Simulation summary

clean ruthenium (0001) versus OH-terminated amorphous Al2O3 (7.2 OH/nm²), initial uptake of bis(acetylacetonato)dicarbonylruthenium with no inhibitor, P_prec = 10 Pa / transition-state theory on optB88-vdW//r²SCAN+rVV10 (no better than guessing on published processes) (remark: r2SCAN+rVV10 missed its lab check on sticking probabilities; first steps on ideal surfaces, not a film's selectivity; one patch of a glass that a learned potential made; the slab has a lower form; this approach missed its lab check on selectivity; uptake on Ru(0001) may be too high) / log10 of the ratio of the uptake rate on Ru(0001) to that on Al2O3 at 250 °C 9.5 / log10 of the ratio of the uptake rate on Ru(0001) to that on Al2O3 at 350 °C 8.6